Calculated properties

With PBEsol, we obtain for monoclinic Cd2Mg3S6Zn (Pm) a harmonic average of the effective mass of holes over crystal directions of 0.518 m_0 and a mixing enthalpy with respect to R3m CdZn2S3 and R3m CdMg2S3 of 4.096 meV atom⁻¹. Calculations on neutral V_Ca (site 2 of 2) in trigonal Au2Ca2PSb (P3m1) (24-atom simulation cell) with r2SCAN (remark: doubtful) yield a D(E) averaged from about 0.4 eV below to about 0.4 eV above EF of 0.263 states/eV per atom.